baddeleyite (zirconia), Pt atom occupying a Zr lattice site, charge -3, spin 1/2, about C1 symmetry, nucleus: Zr with 7 O at 2.08 to 2.31 Å and 1 Pt at 2.79 Å, 2.79 Å from the atom with the most spin; HSE06 hybrid DFT (remark: hardly checked against measurements for such a metal; this charge is never the stable one; the isotropic part is numerically unsure by about 3 MHz; the isotropic part lacks core polarization); principal ⁹¹Zr hyperfine value (smallest in size): 0.85 MHz; principal ⁹¹Zr hyperfine value (middle in size): 1.94 MHz; principal ⁹¹Zr hyperfine value (largest in size): 2.98 MHz
HZO (space group Pc, no. 7), Si–Sr defect pair (Si_Hf–Sr_Hf), polar orthorhombic phase, Hf and Zr in alternate (001) planes, charge -1, spin 1/2, about C1 symmetry, nucleus: Zr with 7 O at 2.06 to 2.34 Å, 2.15 Å from the atom with the most spin; HSE06 hybrid DFT (remark: this charge is never the stable one; the isotropic part is numerically unsure by about 3 MHz; the isotropic part lacks core polarization); principal ⁹¹Zr hyperfine value (smallest in size): 2.61 MHz; principal ⁹¹Zr hyperfine value (middle in size): 3.19 MHz; principal ⁹¹Zr hyperfine value (largest in size): -5.50 MHz